Task: estimate the r2SCAN result for Lu3TaO7 (space group C2221, #20).
Answer: electrons per atom (filled shells, Lu 5d) 1.2, band centre from the valence band top (filled shells, Lu 5d) -2.91 eV, electrons per atom (filled shells, Lu 4f) 14, band centre from the valence band top (filled shells, Lu 4f) -2.05 eV, electrons per atom (filled shells, Ta 5d) 2.3 and band centre from the valence band top (filled shells, Ta 5d) -4.48 eV